First-principles data

Bi2O10Te2W in C2/c, #15, O vacancy, frac. coords [0.0, 0.1, 0.9], Wyckoff symbol 8f; HSE06 hybrid DFT; transition level above valence band (+2/0) 2.13 eV; transition level below conduction band (+2/0) 1.78 eV
BCuHg2S4(100) slab in I-4, #82, S termination above S; r2SCAN meta-GGA; outer atoms move out from slab middle (S) 0.85 Å
AsPd5Sb(112) slab in P4/mmm, #123, 2 Pd termination above PdSbAs; r2SCAN meta-GGA; tensile surface stress averaged over directions 2.2 N/m
Ba2EuReO6 in Fm-3m, (110) surface, ending in 2 O over Ba2EuReO2; r2SCAN meta-GGA; outer atoms move out from slab middle (O) -0.30 Å